DFT results

We ran BLYP on hexagonal In2Co [P6_222] (at 7.5 GPa) and found that its density of states within about 0.4 eV of the Fermi level is 0.843 states/eV per atom.

We ran PET-OMat-S (machine-learned potential) on tetragonal Zn4Pd3CoSr2 [P-4m2] and found that its volume is 19.8 Å³ per atom.

When tetragonal Au6MnTi [P4/mmm] is calculated with MACE-MPA-0 (machine-learned potential), the lowest optical phonon at the zone centre (negative if imaginary) is 48.17 cm⁻¹.

When orthorhombic Sc5Sb4S [Immm] (-2.4% uniaxial strain along [010], other dimensions held) is calculated with r2SCAN meta-GGA, the mean distance to the nearest neighbour is 2.804 Å, the shortest distance from Sb to its first shell of neighbours is 2.834 Å and the longest distance from Sb to its first shell of neighbours is 2.948 Å.